WS2, recoiling W atom, 2H polytype, bonded to 6 S, 150-atom cell at 0 K, at r2SCAN+rVV10's lattice, kicked along [-1 0.73 0.27 -0.02], 55° from pointing at a bonded neighbour, on a line that passes 0.8 Å from the W atom 3.1 Å ahead, one trajectory after a recoil of 51.4 eV by r2SCAN molecular dynamics => kinetic energy of the primary knock-on atom at 96 fs 0.81 eV, kinetic energy of the primary knock-on atom at 141.28 fs 0.44 eV, kinetic energy of the primary knock-on atom at 210.53 fs 2.28 eV, kinetic energy of the primary knock-on atom at 313.32 fs 0.30 eV, kinetic energy of the primary knock-on atom at 473.98 fs 1.42 eV, kinetic energy of the primary knock-on atom at 703.78 fs 0.64 eV
amorphous In-Ga-Zn oxide (In:Ga:Zn = 1:3:6), O atom (bonded to 1 In, 1 Ga and 2 Zn; to 1 In, 1 Ga and 1 Zn without the defect; 3.22 Å from the defect) at an O vacancy holding one H (charge -1; as H on metal; the missing O was bonded to 1 In, 1 Ga and 2 Zn; nearest metals Zn at 1.5 Å, Ga at 1.7 Å, Zn at 2.0 Å, In at 2.6 Å and Ga at 3.5 Å) by LAK on r2SCAN geometries (remark: such values missed their lab check; a learned potential made the glass; metals trap two of the electrons, and in HSE06 such forms are almost never as stable as charge +1) => ¹⁷O quadrupole coupling C_Q (eQV_zz/h) 3.15 MHz
cubic gallium(III) phosphide, defect pair of a magnesium dopant on a gallium site and a magnesium dopant on a gallium site (MgGa–MgGa), charge -1, spin 1/2, about C2v symmetry, nucleus: Mg with 4 P at 2.45 to 2.49 Å, part of the defect, 2.49 Å from the atom with the most spin, mean of 2 alike by r2SCAN on HSE06 geometries (remark: probably depends on the cell's size) => magnesium-25 quadrupole coupling constant eQV_zz/h 5.17 MHz, N↑ − N↓ in the atom's Voronoi cell 0.025 electrons
amorphous Ga-Zn-O with Ga:Zn = 1:2, Ga atom (neighbours O at 1.80, 1.87, 1.89 and 1.89 Å; nearest metal Zn at 2.96 Å; 3.85 Å from the defect) at interstitial H (charge +1; as a hydroxyl; nearest metals Zn at 2.4 Å, Zn at 2.5 Å, Ga at 2.6 Å, Zn at 2.7 Å and Ga at 3.4 Å) by LAK ΔSCF on r2SCAN geometries (remark: not checked against measurements; a learned potential made the glass; includes a lasting rearrangement of the glass; without the cell's charged background, about 0.2 eV higher per unit of positive charge) => Ga 2p binding energy relative to the average for gallium in the defect-free film -0.04 eV